Simulation summary

Within HSE, GaAl2Te3 (C2/m) is found to have a calculated direct band gap of 2.00 eV, a bandgap calculated with spin–orbit coupling (SOC) of 1.90 eV and a calculated SOC-corrected minimum direct gap of 1.94 eV.

Sr<sub>3</sub>Pd<sub>2</sub>Ag<sub>3</sub> (Cmcm) was studied in r²SCAN, where its ħω_p equals 3.14 eV, its rms electron group velocity at E<sub>F</sub> equals 5.23 ×10⁵ m/s, its bulk resistivity × electron mean free path equals 28.3 ×10⁻¹⁶ Ω m², its ω<sub>p</sub>,min equals 2.78 eV, its ω<sub>p</sub>,max equals 3.59 eV and its ρλ product along the best axis equals 25.3 ×10⁻¹⁶ Ω m².